DFT results

Compound, Space group, Functional, EA of the isolated monolayer [eV]
BiCdO2Cl, #99, rev-vdW-DF2, 5.55